DFT results

Q: What does r2SCAN+rVV10 give for C8H8Cl2N4Zn [Ccce]?
A: The shear modulus of elasticity is 10.7 GPa, the modulus of elasticity is 27.5 GPa, the Poisson's ratio ν is 0.28, the calculated density is 1.85 g/cm3, the hydrostatic bulk modulus is 17.9 GPa and the AU is 1.4.

Task: estimate the r2SCAN result for Tl2Ba2CuO6 [I4/mmm].
Answer: shear modulus of elasticity 41.3 GPa, modulus of elasticity 106 GPa, Poisson's ratio ν 0.29, calculated density 7.95 g/cm3, hydrostatic bulk modulus 82.7 GPa and AU 0.04
In experiments on it, the density is 8.06 g/cm³.

Q: What does r2SCAN+rVV10 give for Cu2HgSiTe2Se2 [Fmm2]?
A: The shear modulus of elasticity is 23.1 GPa, the modulus of elasticity is 61.4 GPa, the Poisson's ratio ν is 0.33, the calculated density is 6.42 g/cm3, the hydrostatic bulk modulus is 61.0 GPa and the AU is 0.91.

Q: What does r2SCAN give for TiMoB3 [Cmcm]?
A: The shear modulus of elasticity is 237 GPa, the modulus of elasticity is 560 GPa, the Poisson's ratio ν is 0.18, the calculated density is 6.36 g/cm3, the hydrostatic bulk modulus is 290 GPa and the AU is 0.13.

Task: estimate the r2SCAN result for MnAu3Zn2 [P4/mmm].
Answer: shear modulus of elasticity 25.0 GPa, modulus of elasticity 70.5 GPa, Poisson's ratio ν 0.41, calculated density 13.5 g/cm3, hydrostatic bulk modulus 130 GPa and AU 7.8

Task: estimate the r2SCAN result for MgRhP [Pnma].
Answer: shear modulus of elasticity 60.1 GPa, modulus of elasticity 158 GPa, Poisson's ratio ν 0.32, calculated density 5.94 g/cm3, hydrostatic bulk modulus 145 GPa and AU 0.36

Task: estimate the r2SCAN result for Nb4SnC2Sb [P-6m2].
Answer: shear modulus of elasticity 83.0 GPa, modulus of elasticity 215 GPa, Poisson's ratio ν 0.29, calculated density 8.29 g/cm3, hydrostatic bulk modulus 171 GPa and AU 0.21

Task: estimate the r2SCAN+rVV10 result for Sb4O5F2 [P21/c].
Answer: shear modulus of elasticity 13.9 GPa, modulus of elasticity 35.1 GPa, Poisson's ratio ν 0.26, calculated density 5.18 g/cm3, hydrostatic bulk modulus 17.0 GPa and AU 12

Task: estimate the r2SCAN result for SrCrRhP2 [I-4m2].
Answer: shear modulus of elasticity 43.0 GPa, modulus of elasticity 110 GPa, Poisson's ratio ν 0.28, calculated density 5.46 g/cm3, hydrostatic bulk modulus 77.6 GPa and AU 1.1

Task: estimate the r2SCAN result for ScRh2Zn [P4/mmm].
Answer: shear modulus of elasticity 68.3 GPa, modulus of elasticity 181 GPa, Poisson's ratio ν 0.32, calculated density 8.93 g/cm3, hydrostatic bulk modulus 169 GPa and AU 0.22

Q: What does r2SCAN give for CrRu6Al5 [Cmmm]?
A: The shear modulus of elasticity is 120 GPa, the modulus of elasticity is 309 GPa, the Poisson's ratio ν is 0.28, the calculated density is 8.35 g/cm3, the hydrostatic bulk modulus is 235 GPa and the AU is 0.02.

Task: estimate the r2SCAN result for Ta6Mo5Ir [Immm].
Answer: shear modulus of elasticity 110 GPa, modulus of elasticity 289 GPa, Poisson's ratio ν 0.31, calculated density 14.7 g/cm3, hydrostatic bulk modulus 251 GPa and AU 0.24

Task: estimate the r2SCAN result for TaNb5Mo6 [Immm].
Answer: shear modulus of elasticity 78.1 GPa, modulus of elasticity 210 GPa, Poisson's ratio ν 0.35, calculated density 10.1 g/cm3, hydrostatic bulk modulus 229 GPa and AU 0.74

Q: What does r2SCAN give for Ba4SrAu2O8 [I4/mmm]?
A: The shear modulus of elasticity is 31.1 GPa, the modulus of elasticity is 83.6 GPa, the Poisson's ratio ν is 0.34, the calculated density is 7.53 g/cm3, the hydrostatic bulk modulus is 88.8 GPa and the AU is 4.1.

Task: estimate the r2SCAN+rVV10 result for Cs3BAs2 [C2/c].
Answer: shear modulus of elasticity 7.1 GPa, modulus of elasticity 18.5 GPa, Poisson's ratio ν 0.31, calculated density 4.04 g/cm3, hydrostatic bulk modulus 16.3 GPa and AU 0.42
When Cs3BAs2 (phase not stated) is measured, the density is 3.929 g/cm³ (monoclinic, calculated from X-ray cell).

Task: estimate the r2SCAN+U result for BiCoO(PO4) [P21/c].
Answer: shear modulus of elasticity 44.7 GPa, modulus of elasticity 115 GPa, Poisson's ratio ν 0.29, calculated density 6.13 g/cm3, hydrostatic bulk modulus 88.2 GPa and AU 0.38